First-principles data

- Ni2Pd8Al (space group C2/m): r2SCAN meta-GGA total magnetic moment per atom 0.3 Bohr magnetons per atom
- cubic La21Fe8Si7C12 (space group Fm-3m): r2SCAN meta-GGA total magnetic moment per atom 0.0 Bohr magnetons per atom
- Eu2TeI2 (space group P-3m1): r²SCAN+rVV10 total magnetic moment per atom 2.8 Bohr magnetons per atom
- monoclinic TiWO4 (space group P2/m): r²SCAN+U total magnetic moment per atom 0.0 Bohr magnetons per atom
- orthorhombic HfZrNiCu (space group Amm2): r2SCAN meta-GGA total magnetic moment per atom 0.1 Bohr magnetons per atom
- monoclinic CuCd3Br8 (space group C2/m): r²SCAN+rVV10 total magnetic moment per atom 0.0 Bohr magnetons per atom
- Co2NiRhAl4 (space group R-3m): r2SCAN meta-GGA total magnetic moment per atom 0.0 Bohr magnetons per atom
- cubic CoMnCr4S8 (space group F-43m): r2SCAN meta-GGA total magnetic moment per atom 1.0 Bohr magnetons per atom
- orthorhombic CaNiMoO(PO4)2 (space group Pnma): r²SCAN+U total magnetic moment per atom 0.0 Bohr magnetons per atom
- cubic Cs2SrVCl6 (space group Fm-3m): r²SCAN+U+rVV10 total magnetic moment per atom 0.0 Bohr magnetons per atom
- V7Mo2 (space group C2/m): r2SCAN meta-GGA total magnetic moment per atom 0.1 Bohr magnetons per atom
- Pb4Fe3O8Br (space group P4/mmm): r²SCAN+U total magnetic moment per atom 0.0 Bohr magnetons per atom
- monoclinic Na2CeCrSe4 (space group P2/m): r2SCAN meta-GGA total magnetic moment per atom 0.5 Bohr magnetons per atom
- orthorhombic CuMnNbS4 (space group Imma): r2SCAN meta-GGA total magnetic moment per atom 0.0 Bohr magnetons per atom
- orthorhombic GdRuCu (space group Imma): r2SCAN meta-GGA total magnetic moment per atom 2.4 Bohr magnetons per atom
- hexagonal Co2ZrIn (space group P63/mmc): r2SCAN meta-GGA total magnetic moment per atom 0.0 Bohr magnetons per atom
- cubic K4PaU3O12 (space group Im-3m): r²SCAN+U total magnetic moment per atom 0.0 Bohr magnetons per atom
- cubic Ba2CeRhO6 (space group Fm-3m): r2SCAN meta-GGA total magnetic moment per atom 0.1 Bohr magnetons per atom
- monoclinic Sc3MgN (space group Cm): r2SCAN meta-GGA total magnetic moment per atom 0.3 Bohr magnetons per atom
- monoclinic Fe2Rh3Ir4 (space group C2/m): r2SCAN meta-GGA total magnetic moment per atom 0.0 Bohr magnetons per atom
- parageorgbokiite (Cu5O2(SeO3)2Cl2): r2SCAN meta-GGA total magnetic moment per atom 0.0 Bohr magnetons per atom
- orthorhombic Ba5Mg2Zn (space group Pbam): r2SCAN meta-GGA total magnetic moment per atom 0.0 Bohr magnetons per atom
- La5RhGe2 (space group Pbam): r2SCAN meta-GGA total magnetic moment per atom 0.1 Bohr magnetons per atom
- weberite Na2CuInF7: r2SCAN meta-GGA total magnetic moment per atom 0.0 Bohr magnetons per atom
- monoclinic Ba6PtZn2 (space group P21/c): r2SCAN meta-GGA total magnetic moment per atom 0.0 Bohr magnetons per atom
- tetragonal Rb2MnCl2F4 (space group I4/mmm): r²SCAN+U total magnetic moment per atom 0.0 Bohr magnetons per atom
- NiRh14Al (space group P4/mmm): r2SCAN meta-GGA total magnetic moment per atom 0.2 Bohr magnetons per atom
- Y5Ag2In4 (space group Pbam): r2SCAN meta-GGA total magnetic moment per atom 0.0 Bohr magnetons per atom
- monoclinic Mn2P5O15 (space group P2/c): r²SCAN+U total magnetic moment per atom 0.4 Bohr magnetons per atom
- orthorhombic V2Mo2Cr (space group Cmcm): r2SCAN meta-GGA total magnetic moment per atom 0.1 Bohr magnetons per atom
- tetragonal Mn5Ga2Al (space group I4/mmm): r2SCAN meta-GGA total magnetic moment per atom 0.0 Bohr magnetons per atom
- monoclinic PbNb(PO4)2 (space group C2/m): r2SCAN meta-GGA total magnetic moment per atom 0.0 Bohr magnetons per atom